DFT results

Compound	Case	Theory	Remark	Quadrupole coupling C_Q of ¹⁷O [MHz]
amorphous InGaZnO4 of low density (5.53 g/cm³)	O atom (bonded to 1 In and 2 Ga; 3.15 Å from the defect) at an O vacancy (charge +2; the missing O was bonded to 2 In and 1 Ga; nearest metals In at 2.5 Å, Ga at 3.0 Å, In at 3.0 Å, Zn at 3.1 Å and In at 3.3 Å)	LAK on r2SCAN geometries	such values missed their lab check; a learned potential made the glass; the sign means little, as η is near 1	3.97